{"compound": "TiTe", "space_group": "P4/nmm", "system": "sheet, 3 layers", "method": "rVV10", "cleavage energy [J/m²]": 0.57}
{"compound": "monoclinic ordered InSbS1.5Te1.5", "space_group": "Pm", "system": "two-dimensional (2D) nanosheet, 2 monolayers", "method": "r²SCAN+D3(BJ)", "cleavage energy [J/m²]": 0.33}
{"compound": "rhombohedral TiS2 (titanium disulfide)", "space_group": "R3m", "system": "two-dimensional (2D) nanosheet, 1L", "method": "r²SCAN+D3(BJ)", "cleavage energy [J/m²]": 0.40}
{"compound": "trigonal Sc2CF2", "space_group": "P-3m1", "system": "two-dimensional (2D) nanosheet, 4 monolayers", "method": "HSE06+D3", "cleavage energy [J/m²]": 0.38}
{"compound": "LaGeI", "space_group": "P-3m1", "system": "sheet, 1 layer", "method": "rVV10", "cleavage energy [J/m²]": 0.28}
{"compound": "monoclinic ordered Sn0.5Ge0.5S0.5Se1.5", "space_group": "P21/m", "system": "two-dimensional (2D) nanosheet, 1L", "method": "DFT-LDA", "cleavage energy [J/m²]": 0.21}
{"compound": "monoclinic TaWS2Se2", "space_group": "Cm", "system": "two-dimensional (2D) nanosheet, 3 monolayers", "method": "rVV10", "cleavage energy [J/m²]": 0.55}
{"compound": "rhombohedral ZnTe (zinc telluride)", "space_group": "R-3m", "system": "two-dimensional (2D) nanosheet, 2 monolayers", "method": "DFT-LDA", "cleavage energy [J/m²]": 0.25}
{"compound": "rhombohedral Bi2Te3 (bismuth telluride)", "space_group": "R3m", "system": "two-dimensional (2D) nanosheet, 3 monolayers", "method": "HSE06+D3", "cleavage energy [J/m²]": 0.24}
{"compound": "monoclinic Hf2PtS3Se3", "space_group": "Cm", "system": "two-dimensional (2D) nanosheet, 2 monolayers", "method": "r²SCAN+D3(BJ)", "cleavage energy [J/m²]": 0.40}
{"compound": "rhombohedral TaS2H", "space_group": "R3m", "system": "two-dimensional (2D) nanosheet, 4 monolayers", "method": "MACE-MPA-0+D3(BJ) (machine-learned potential)", "cleavage energy [J/m²]": 0.52}
{"compound": "monoclinic Ga6Te3SeS2", "space_group": "Cm", "system": "two-dimensional (2D) nanosheet, 2 monolayers", "method": "rVV10", "cleavage energy [J/m²]": 0.31}
{"compound": "rhombohedral HfS2 (hafnium disulfide)", "space_group": "R-3m", "system": "two-dimensional (2D) nanosheet, 4 monolayers", "method": "HSE06+D3", "cleavage energy [J/m²]": 0.26}
{"compound": "monoclinic SnTeS4", "space_group": "C2/m", "system": "two-dimensional (2D) nanosheet, 1L", "method": "HSE06+D3", "cleavage energy [J/m²]": 0.21}
{"compound": "triclinic PtTeSe4", "space_group": "P-1", "system": "two-dimensional (2D) nanosheet, 3 monolayers", "method": "PET-OMat-S+D3(BJ) (machine-learned potential)", "cleavage energy [J/m²]": 0.48}
{"compound": "monoclinic Ge3As2P", "space_group": "C2/m", "system": "two-dimensional (2D) nanosheet, 1L", "method": "r²SCAN+D3(BJ)", "cleavage energy [J/m²]": 0.34}
{"compound": "orthorhombic SiS (silicon monosulfide)", "space_group": "Cmc21", "system": "two-dimensional (2D) nanosheet, 1L", "method": "r²SCAN+D3(BJ)", "cleavage energy [J/m²]": 0.25}
{"compound": "rhombohedral Zr3TaS8", "space_group": "R-3m", "system": "two-dimensional (2D) nanosheet, 1L", "method": "r²SCAN+D3(BJ)", "cleavage energy [J/m²]": 0.35}
{"compound": "TaWS3Te", "space_group": "Cm", "system": "sheet, 2 layers", "method": "r²SCAN+D3(BJ)", "cleavage energy [J/m²]": 0.50}
{"compound": "monoclinic ordered InTe0.25Se0.375S0.375", "space_group": "Cm", "system": "two-dimensional (2D) nanosheet, 1L", "method": "SevenNet-l3i5+D3(BJ) (machine-learned potential)", "cleavage energy [J/m²]": 0.25}
{"compound": "trigonal Hf3S5Te", "space_group": "P31m", "system": "two-dimensional (2D) nanosheet, 1L", "method": "HSE06+D3", "cleavage energy [J/m²]": 0.22}
{"compound": "monoclinic HfZrTiS6", "space_group": "Cm", "system": "two-dimensional (2D) nanosheet, 1L", "method": "rVV10", "cleavage energy [J/m²]": 0.38}
{"compound": "ε-indium monoselenide", "system": "two-dimensional (2D) nanosheet, 3 monolayers", "method": "CHGNet 0.3.0+D3(BJ) (machine-learned potential)", "cleavage energy [J/m²]": 0.38}
{"compound": "Al2Se5", "space_group": "C2/m", "system": "sheet, 4 layers", "method": "r²SCAN+D3(BJ)", "cleavage energy [J/m²]": 0.31}
{"compound": "orthorhombic PbO (lead(II) oxide)", "space_group": "Pnma", "system": "two-dimensional (2D) nanosheet, 4 monolayers", "method": "rev-vdW-DF2", "cleavage energy [J/m²]": 0.29}
{"compound": "HfSnS4", "space_group": "P21/m", "system": "sheet, 2 layers", "method": "rev-vdW-DF2", "cleavage energy [J/m²]": 0.31}
{"compound": "monoclinic Al2S2Se", "space_group": "C2/m", "system": "two-dimensional (2D) nanosheet, 1L", "method": "PET-MAD-S 1.6+D3(BJ) (machine-learned potential)", "cleavage energy [J/m²]": 0.38}
{"compound": "rhombohedral TaVMo2O11", "space_group": "R3m", "system": "two-dimensional (2D) nanosheet, 2 monolayers", "method": "HSE06+D3", "cleavage energy [J/m²]": 0.47}
{"compound": "Hf3PtS4Te4", "space_group": "P2/m", "system": "sheet, 1 layer", "method": "rVV10", "cleavage energy [J/m²]": 0.35}
{"compound": "MnS2O6F2", "space_group": "P-3", "system": "sheet, 3 layers", "method": "r²SCAN+D3(BJ)", "cleavage energy [J/m²]": 0.18}
{"compound": "monoclinic Zr2TiS3Se3", "space_group": "Cm", "system": "two-dimensional (2D) nanosheet, 1L", "method": "HSE06+D3", "cleavage energy [J/m²]": 0.25}
{"compound": "Cu2MoSe4", "space_group": "I-42m", "system": "sheet, 2 layers", "method": "r²SCAN+rVV10", "cleavage energy [J/m²]": 0.36}